DFT-LDA gives tetragonal CoNi2Ga intermetallic (P4/mmm) a formation energy of -0.2 eV per atom.
DFT (PBEsol) predicts that orthorhombic Zr5NbC2N4 (Amm2) has a volume of 13 Å³ per atom.